Computed values

1. ordered In$_{0.5}$Al$_{0.5}$N [#156], neutral antisite Al on the In sublattice, 36-atom cell, from the pure elements: PET-OMat-S (machine-learned potential) defect formation energy -3.2 eV
2. ordered Ge$_{0.125}$Si$_{0.875}$ [#215]: MS2 computed widest gap near the Fermi level 0.884 eV, computed gap between filled and empty levels 0.884 eV